When the reaction O-WCl4* + H2 → O-WHCl3* + HCl (co-reactant's ligand exchange; following O-H* + WCl5 → O-WCl4* + HCl; the grafted W is bonded to one O and one OH of the surface) on α-cristobalite SiO2(101) with 4.9 single silanols per nm² (1.63 nm² cell) is calculated with r2SCAN+rVV10, the ΔE_ZPE of the intrinsic activation barrier (adsorbed state → TS) is 0.01 eV, the ZPE correction to the transition state energy, referenced to the separated reactants is 0.07 eV, the zero-point vibrational energy (ZPVE) correction to the adsorption energy of the reactant before it reacts is 0.07 eV and the difference in zero-point energy between the separated products and the separated reactants (products minus reactants) is 0.05 eV.